With HSE06, we obtain for Co2NiAl (P4/mmm, No. 123) (remark: doubtful: the cell and its end members may not have kept one structure) a ΔE_mix vs. Pm-3m Ni3Al and Pm-3m Co3Al of 41.26 meV atom⁻¹.